Simulation summary

B3LYP-D4/C-PCM with no outer waters predicts that [Cu(CO3)(H2O)2]⁻(aq) (T-shaped, singlet, ligand bound by 1 O; ligand, in any protonation state: carbonate) has a bond length between Cu and the ligand O atom of 1.885 angstrom, a min. Cu–water bond length of 1.958 angstrom and a max. copper–water bond length r(Cu–Ow) of 2.477 angstrom. B3LYP-D4/C-PCM with no outer waters predicts that the aqueous [Cu(H3SiO4)(H2O)] complex (linear, singlet, ligand bound by 1 O, protonated at O ×3; ligand, in any protonation state: silicate) has a bond length between Cu and the ligand O atom of 1.835 angstrom and a r(Cu–O_water) of 1.921 angstrom.